DFT results

Formula, Symmetry, System, Theory, Remark, Result
TeO₃ (tellurium(VI) oxide), P4₁2₁2, -, DFT (r2SCAN), -, magnetization M 0.00 Bohr magnetons per atom
Mn4Ni, I4/m, -, DFT (r2SCAN), -, B0 95 GPa
ThCr2Si2-type SrCo2Si2, I4/mmm, "(105) surface, no spin", DFT (r2SCAN), -, surface energy per unit area 1.40 J/m^2
AuHfO₅Ti, P1̄, -, hybrid DFT (HSE06), -, computed smallest valence-to-conduction band separation at the same k-point 1.44 eV; density ρ 8.15 g/cm^3
LiO₆RuTiZn, R3, -, r2SCAN+U, -, volume per atom 10.1 Å^3/atom
ordered FrNdMg₀.₅Cd₀.₅Po₃, P2₁/m, -, r2SCAN+rVV10, 4f moments left out, magnetization M 0.00 Bohr magnetons per atom
Co₃Zn₄, R3̄m, -, DFT (r2SCAN), -, density ρ 8.38 g/cm^3; energy above the lowest-energy combination of other phases 107 meV per atom; crystal binding energy relative to isolated atoms 2.82 eV per atom; DOS at the Fermi level 0.46 per eV per atom
TiV2O4, P-3m1, -, DFT (r2SCAN), -, magnetization M 0.00 Bohr magnetons per atom
Fe2TiSb, Fm-3m, -, DFT (r2SCAN), -, magnetization M 0.00 Bohr magnetons per atom
Cu₃V₂O₈ (copper(II) orthovanadate), P2₁/c, -, r2SCAN+U, -, G 46 GPa; Young's modulus (Y) 117 GPa
AlAs₂Cu₃, Cm, non-spin-polarized, r2SCAN+rVV10, -, enthalpy of formation -0.15 eV per atom
Fr₅InTe₄, P4̄2m, -, r2SCAN+rVV10, -, G 3 GPa; Young's modulus (Y) 9 GPa
LaTh3Fe8Ge8, P4/mmm, -, DFT (r2SCAN), -, density ρ 8.64 g/cm^3; energy above the lowest-energy combination of other phases 8 meV per atom; crystal binding energy relative to isolated atoms 4.94 eV per atom; DOS at the Fermi level 0.32 per eV per atom
In3C2, P-3m1, -, DFT (r2SCAN), -, magnetization M 0.00 Bohr magnetons per atom
Nb2N3, P-4m2, -, DFT (r2SCAN), -, magnetization M 0.00 Bohr magnetons per atom
Ba3LaCuAs4, P2/c, no spin, DFT (r2SCAN), -, density ρ 5.27 g/cm^3; crystal binding energy relative to isolated atoms 4.05 eV per atom
CoSn2O2F3, Pc, -, r2SCAN+U+rVV10, -, density ρ 5.60 g/cm^3; energy above the lowest-energy combination of other phases 98 meV per atom
Ge₂Ni₃, P2₁/m, -, "the learned potential PET-OMATPES, at its own relaxed structure and not DFT's", -, mean atomic volume of the MLFF-optimized structure 12.36 Å^3/atom; formation energy ΔEf with structures relaxed and evaluated by a machine-learned interatomic potential -0.244 eV per atom; energy relative to competing phases from a machine-learning potential at its own optimized geometries 24 meV per atom
Ga2MoO5, P-1, -, DFT (r2SCAN), -, density ρ 5.98 g/cm^3; crystal binding energy relative to isolated atoms 5.18 eV per atom
IrMn₇, Fm3̄m, -, DFT (r2SCAN), -, volume per atom 13.9 Å^3/atom
CsNiO₂, Fd3̄m, -, r2SCAN+U, -, magnetization M 0.00 Bohr magnetons per atom
ScMgNi5, P3m1, -, DFT (r2SCAN), -, volume per atom 12.8 Å^3/atom
Fe₄O₇Sr, P3̄1c, -, r2SCAN+U, -, volume per atom 12.9 Å^3/atom
MoO₇V₂, P1̄, -, r2SCAN+U+rVV10, -, enthalpy of formation -2.20 eV per atom